First-principles data

| Formula | Symmetry | System | Functional | Remark | Result |
|---|---|---|---|---|---|
| BaCaBeSb2 | Cmc21 | - | HISS | - | calculated direct gap Eg,dir 0.997 eV |
| rhombohedral BaB2HfO6 | R-3 | uniaxial ε_[11-20] = +2%, ε⊥ = 0 | DFT (r2SCAN) | without LO-TO splitting | highest-frequency Γ mode without LO–TO splitting 1250 cm^-1 |
| tetragonal intermetallic Ca3MgCu2 | P4/mmm | ε_biax = +1% in the (100) plane | DFT (PBEsol) | without LO-TO splitting | highest-frequency Γ mode without LO–TO splitting 203 cm^-1 |
| Dy4Pt4BiSb3 | P-43m | - | DFT (PBEsol) | doubtful | D(E) averaged from about 0.4 eV below to about 0.4 eV above EF 1.997 states/eV per atom; energy of mixing ΔE_mix (reference states: DyPtSb and DyPtBi, both in space group F-43m) -1.420 meV per atom |